First-principles data

* ScMgAg4 (space group Cmmm): r²SCAN mean Bader atomic volume of scandium 11.4 Å3, mean Bader atomic volume of magnesium 6.2 Å3, mean Bader atomic volume of silver 22.8 Å3
* Ag4Zn4In (space group I4/mmm): r²SCAN mean Bader atomic volume of silver 17.9 Å3, mean Bader atomic volume of zinc 14.4 Å3, mean Bader atomic volume of indium 19.0 Å3